First-principles data

CoB in Pnma by rSCAN → theoretical E_gap 0.00 eV; vs measured: band gap = 0 eV (a metal, no gap)
TaPd in P4/nmm, -1.5% biaxial strain in the (001) plane by EAM (force field) (remark: doubtful: it relaxed to a cell whose proportions differ from the given one's by over 8%) → average volume per atom 17.0 Å^3/atom
VTe in Cmcm by DFT-PBEsol → formation energy -0.20 eV/atom
Co1 Ni3 Sn2 in P-3m1, No. 164, ε_biax = -2.4% in the (0001) plane by DFT (r2SCAN) → unit cell dimension a 4.120 angstrom, cell parameter along the c axis 5.311 angstrom, mass density 10.05 g/cc, average nearest-neighbour interatomic distance 2.483 angstrom, minimum distance from Sn to its nearest neighbors 2.398 angstrom, longest Sn bond length in the first coordination shell 2.793 angstrom
Rb2SnBr2I2 in I4/mmm by LAK → average volume per atom 44.8 Å^3/atom
ordered Mg₀.₅Zn₀.₅S in P1, No. 1, P1 atomic arrangement by PET-OMAD-S (machine-learned potential) → formation energy -1.11 eV/atom
Cd7 Hg1 Se1 Te7 in R3m, No. 160 by SevenNet-0 (machine-learned potential) → average volume per atom 35.7 Å^3/atom
Cr2 N4 Ti1 V1 in Pmm2, No. 25 by PET-OMat-S (machine-learned potential) (remark: without LO-TO splitting) → top zone-centre optical mode 591 cm^-1
LaYP2 in R-3m by DFT (r2SCAN) → theoretical E_gap 0.00 eV
ordered ZrS₁.₅Se₀.₅ in Fmm2, No. 42, pressurized to 12 GPa by r2SCAN+D3(BJ) → average volume per atom 17.0 Å^3/atom
Hf₂CSe MAX phase by DFT (r2SCAN) → formation energy -1.36 eV/atom
C5 Ge3 Si6 in R3m, No. 160, pressurized to 3 GPa by r2SCAN+rVV10 → volumetric change -2.457 %
PtNi3S6 in R3 by DFT (r2SCAN) → average volume per atom 15.5 Å^3/atom
Li2 Pb1 Ra1 Se4 in I-42m, No. 121 by PET-MAD-S 1.6 (machine-learned potential) → lowest zone-centre optic mode frequency (negative when imaginary) 52.55 cm^-1
WRh2Al in P4/mmm by DFT-PBEsol (remark: without LO-TO splitting) → top zone-centre optical mode 343 cm^-1
Ag1 As2 Na5 in R-3m, No. 166 by hybrid DFT (HSE06) → theoretical lowest direct band-gap energy E_dir 1.145 eV, harmonic mean of the directional hole effective masses 0.500 m₀